Calculated properties

Task: estimate the DFT (PBE) result for IrB (space group I41md).
Answer: volume 10.7 Å³ per atom

Q: What does r²SCAN+rVV10 give for PaOF3 (space group P2/m)?
A: The density is 4.70 g/cm³, the energy above competing phases is 51 meV/atom and the cohesive energy is 6.41 eV/atom.

Task: estimate the r²SCAN+rVV10 result for double perovskite Ca2LuTaO6.
Answer: calculated band gap 4.40 eV

Task: estimate the hybrid DFT (HSE06) result for Rb2PtAs2 (space group Cmcm).
Answer: calculated least direct gap 1.21 eV

Task: estimate the hybrid DFT (HSE06) result for Cs4AuSbCl10 (space group Cmmm).
Answer: calculated least direct gap 0.57 eV

Q: What does DFT (PBE) give for Sc6Ni5Al7 (space group P-6)?
A: The volume is 16.4 Å³ per atom.

Q: What does constrained RPA (on PBEsol's bands without spin) give for Cu2OCl2 (space group Fddd)?
A: The repulsion U in the frontier d bands by constrained RPA is 2.4 eV, the ratio U/W of the frontier d bands by constrained RPA is 1.65 and the ratio of the cost of moving an electron between two ions to its orbitals' spread by hopping is 1.85.

Q: What does DFT (r2SCAN) give for RbCuZnS2 (space group Cm) (ISPIN = 1)?
A: The formation energy is -0.85 eV per atom.

Task: estimate the DFT (PBE) result for NaLi2Si (space group F-43m).
Answer: volume 18.5 Å³ per atom

Task: estimate the r²SCAN+rVV10 result for CsRhO2 (space group C2/m).
Answer: formation energy -1.13 eV per atom

Task: estimate the r²SCAN+U result for Fe8Si3O16 (space group P1).
Answer: density 4.50 g/cm³ and energy above competing phases 63 meV/atom

Q: What does r²SCAN+U give for Cs2Ga2U3O13 (space group R-3m)?
A: The formation energy is -2.75 eV per atom.

Task: estimate the DFT (r2SCAN) result for olivine-type LiScGeO4.
Answer: calculated least direct gap 4.79 eV

Q: What does DFT (r2SCAN) give for V6OsZn (space group Pm-3)?
A: The density is 8.74 g/cm³, the cohesive energy is 4.91 eV/atom and the states at Fermi level is 0.75 per eV per atom.

Q: What does r²SCAN+U give for RbMn2Cl6 (space group I-4m2)?
A: The volume is 26.5 Å³ per atom.

Q: What does DFT (r2SCAN) give for Ba4CrO5 (space group Cmcm)?
A: The density is 5.79 g/cm³, the energy above competing phases is 20 meV/atom and the cohesive energy is 5.20 eV/atom.